Within r²SCAN+rVV10, Hf0.5Zr0.5O2 in the tetragonal P42/nmc phase (polar-phase (111) in-plane lattice, ε∥ = -2%, this phase in its lowest-energy epitaxial orientation, single quasirandom Hf16Zr16O64 supercell) (remark: the tetragonal cell is distorted, and is tetragonal only on average) is found to have a calculated density of 8.091 g/cm3 and an effective polar-mode frequency of 298 cm^-1.
Within r²SCAN+rVV10, polar orthorhombic (Pca21) ZrO2 with Ca on 6.25% of the cation sites and W on 6.25% of the cation sites (stress-free, one quasi-random Zr28Ca2W2O64 cell) is found to have a calculated density of 6.145 g/cm3 and an effective polar-mode frequency of 294 cm^-1.